Simulation summary

compound & symmetry & case & theory & remark & result \\
\hline
MnWN2 & P6_3/mmc & Mo at the W position (Mo(W)), 1 of 8 replaced & HSE06 hybrid DFT & - & D(E) averaged from about 0.4 eV below to about 0.4 eV above EF 0.124 states/eV per atom; spin polarisation in the vicinity of the Fermi level 10.08 %; total spin magnetic moment of the cell 39.74 μ_B; largest local magnetic moment (spin contribution) 4.088 μ_B \\
ZrTiTe4 & C2/m & - & vdW-DF3-opt2 & - & D(E) averaged from about 0.4 eV below to about 0.4 eV above EF 0.448 states/eV per atom \\
Hf4PdGa & P4/mcc & Pt at the Pd position (Pt(Pd)), 1 of 4 replaced & HSE06 hybrid DFT & - & D(E) averaged from about 0.4 eV below to about 0.4 eV above EF 0.809 states/eV per atom \\
Sc3Ru3Ge2Si & P-62m & neutral vacancy on the Sc sublattice (V(Sc)), 27-atom simulation cell & r2SCAN+rVV10 & - & D(E) averaged from about 0.4 eV below to about 0.4 eV above EF 0.425 states/eV per atom \\
Ru2CoNi3Al6 & P3m1 & neutral Co vacancy, 48-atom cell & DFT (PBEsol) & - & D(E) averaged from about 0.4 eV below to about 0.4 eV above EF 0.487 states/eV per atom \\
V4CrMn3 & P4/mmm & Nb at the Cr position (Nb(Cr)), 1 of 4 replaced & HSE06 hybrid DFT & doubtful: the average over energy may be far from the value at the Fermi level itself, and can even change the other way & D(E) averaged from about 0.4 eV below to about 0.4 eV above EF 0.372 states/eV per atom \\
TaNb5As2P4 & Cm & neutral vacancy on the As sublattice (V(As)) (site 1 of 2), 36-atom simulation cell & HSE06 hybrid DFT & - & D(E) averaged from about 0.4 eV below to about 0.4 eV above EF 0.251 states/eV per atom \\
SrNi2Si2N & I4/mmm & La at the Sr position (La(Sr)), 1 of 5 replaced & r2SCAN+SOC & - & D(E) averaged from about 0.4 eV below to about 0.4 eV above EF 0.356 states/eV per atom \\
ZrRh5P & P4/mmm & neutral H interstitial, 28-atom cell & DFT (PBEsol) & - & D(E) averaged from about 0.4 eV below to about 0.4 eV above EF 0.666 states/eV per atom \\
Sr3Al2Si2 & Immm & - & OFR2 & - & D(E) averaged from about 0.4 eV below to about 0.4 eV above EF 0.325 states/eV per atom \\
LaPtNi4 & Cmmm & - & DFT (PBEsol) & - & D(E) averaged from about 0.4 eV below to about 0.4 eV above EF 1.137 states/eV per atom; spin polarisation in the vicinity of the Fermi level -11.56 %; Hill shear modulus 72.05 GPa; Young's modulus (Voigt–Reuss–Hill average) 188.7 GPa; largest local magnetic moment (spin contribution) 0.198 μ_B; Voigt-Reuss-Hill Poisson ratio ν_VRH 0.310 \\
FePtPd3Ni3 & P-4m2 & - & r2SCAN meta-GGA & - & D(E) averaged from about 0.4 eV below to about 0.4 eV above EF 0.923 states/eV per atom; spin polarisation in the vicinity of the Fermi level -65.61 %; largest local magnetic moment (spin contribution) 3.436 μ_B \\
Ta4AlC3 & P6_3/mmc & Au at the Ta position (Au(Ta)) (6-fold site), 12.5% Au substitution & r2SCAN-L & - & D(E) averaged from about 0.4 eV below to about 0.4 eV above EF 0.325 states/eV per atom \\
Pt3Ni3Ge4 & Amm2 & neutral vacancy on the Ni sublattice (V(Ni)) (9-fold site), 30-atom simulation cell & r2SCAN+rVV10 & - & D(E) averaged from about 0.4 eV below to about 0.4 eV above EF 0.398 states/eV per atom \\
Ca2RuZn3 & R-3m & - & r2SCAN+rVV10+SOC & - & D(E) averaged from about 0.4 eV below to about 0.4 eV above EF 0.467 states/eV per atom \\
MgPt6Bi & P4/mmm & neutral Bi on the Pt site (Bi(Pt)) (next to 4 Bi and 8 Pt), 32-atom simulation cell & HSE06 hybrid DFT & - & D(E) averaged from about 0.4 eV below to about 0.4 eV above EF 0.466 states/eV per atom \\
Sr3Al11 & C2/m & Tl at the Al position (Tl(Al)) (12-fold site), 1 of 22 replaced & DFT-LDA & - & D(E) averaged from about 0.4 eV below to about 0.4 eV above EF 0.391 states/eV per atom \\
Mo4Ni3 & Cmmm & - & r2SCAN+SOC & - & D(E) averaged from about 0.4 eV below to about 0.4 eV above EF 1.087 states/eV per atom \\
Hf3Co3Ga & Cmcm & Sn substituting for Ga, 1 in 6 & WC & - & D(E) averaged from about 0.4 eV below to about 0.4 eV above EF 0.838 states/eV per atom \\
NpNi2Si2 & I4/mmm & Pb at the Si position (Pb(Si)), 1 of 16 replaced & DFT-LDA & - & D(E) averaged from about 0.4 eV below to about 0.4 eV above EF 1.754 states/eV per atom; spin polarisation in the vicinity of the Fermi level -0.19 %; total spin magnetic moment of the cell 0.529 μ_B; largest local magnetic moment (spin contribution) 3.269 μ_B \\
LuIrAl & P-62m & Sn at the Al position (Sn(Al)), 16.7% Sn substitution & OFR2 & - & D(E) averaged from about 0.4 eV below to about 0.4 eV above EF 0.597 states/eV per atom \\
AgRhF5 & C2/c & neutral Rh vacancy, 28-atom cell & DFT (PBEsol) & - & D(E) averaged from about 0.4 eV below to about 0.4 eV above EF 0.697 states/eV per atom; spin polarisation in the vicinity of the Fermi level -28.74 %; total spin magnetic moment of the cell 2.995 μ_B; largest local magnetic moment (spin contribution) 0.572 μ_B \\
CoBiS2 & C2/m & - & HISS & - & D(E) averaged from about 0.4 eV below to about 0.4 eV above EF 0.118 states/eV per atom \\
Cr3Ir & Pm-3n & Pb substituting for Ir, 1 in 8 & r2SCAN meta-GGA & - & D(E) averaged from about 0.4 eV below to about 0.4 eV above EF 1.206 states/eV per atom \\
La2Y2BiSb & Imma & - & HISS & - & D(E) averaged from about 0.4 eV below to about 0.4 eV above EF 0.622 states/eV per atom; energy of mixing ΔE_mix (reference states: LaYBi and LaYSb, both in space group P4/nmm) 2.110 meV per atom \\
Zr2Pt3Se10 & P-3m1 & neutral Se on the Pt site (Se(Pt)) (site 2 of 2), 45-atom simulation cell & MVS & - & D(E) averaged from about 0.4 eV below to about 0.4 eV above EF 0.120 states/eV per atom \\
ScTiIrNi & F-43m & neutral Ti on the Ir site (Ti(Ir)), 32-atom simulation cell & r2SCAN+rVV10 & - & D(E) averaged from about 0.4 eV below to about 0.4 eV above EF 0.784 states/eV per atom; spin polarisation in the vicinity of the Fermi level 3.76 %; total spin magnetic moment of the cell 6.094 μ_B; largest local magnetic moment (spin contribution) 1.533 μ_B \\
Sr2Rh4NiSb3 & C222 & Ag substituting for Rh (site 2 of 3), 1 in 12 & HISS & - & D(E) averaged from about 0.4 eV below to about 0.4 eV above EF 0.437 states/eV per atom; spin polarisation in the vicinity of the Fermi level 6.42 %; total spin magnetic moment of the cell 5.453 μ_B; largest local magnetic moment (spin contribution) 1.003 μ_B \\
Ta2TiC3 & P-3m1 & neutral vacancy on the Ta sublattice (V(Ta)) (site 2 of 2), 48-atom simulation cell & HSE12 & - & D(E) averaged from about 0.4 eV below to about 0.4 eV above EF 0.183 states/eV per atom \\
Ga6PSb5 & Pm & Ge substituting for Ga (site 2 of 6), 1 in 12 & GAM & - & D(E) averaged from about 0.4 eV below to about 0.4 eV above EF 0.107 states/eV per atom \\
Ag4Sc4Cd3InAl4 & Immm & - & r2SCAN meta-GGA & - & D(E) averaged from about 0.4 eV below to about 0.4 eV above EF 0.618 states/eV per atom; energy of mixing ΔE_mix (reference states: AgScInAl and AgScCdAl, both in space group Pmmm) 2.848 meV per atom \\
AuCuSi & F-43m & - & HSEsol & doubtful & D(E) averaged from about 0.4 eV below to about 0.4 eV above EF 0.335 states/eV per atom \\